* clean Rh(111), surface Rh atom (bonded to 9 Rh, and to N of the adsorbate; 0.1 Å above the adsorbate-free surface's top heavy atom; one of 2 alike) beside the adsorbed product of the step NMe2* → MeN=CH2* + H* (earlier: NMe2 is adsorbed alone), adsorbed at a surface density of 1.01 × 10¹⁴ per cm²: RPBE ΔSCF on r2SCAN+rVV10 geometries (remark: its lab check passed, but had no case like this; the product may have lower forms) Rh 3d5/2 binding energy (referenced to the Fermi level, calibrated to one measured line) 307.17 eV, binding energy offset of the rhodium 3d5/2 photoemission peak from the substrate's own peak -0.05 eV